Computed values

wurtzite Al₀.₆₇Sc₀.₃₃N(0001) capacitor with short-circuited Pt(111) electrodes, 8 cation planes thick, ordered alloy with zigzag chains of the rarer cation, fcc Pt strained to fit the film, abrupt single-domain model, polarized from bottom to top, with one added N atom in the layer of cation plane 4 from the bottom, one per 55 Å², neutral cell, planes counted from the interface that the polarization points away from | r2SCAN+rVV10 (remark: not checked against measurements) | defect-induced band shift relative to the Fermi level in cation plane 7: 0.12 eV | defect-induced band shift relative to the Fermi level in cation plane 8: 0.05 eV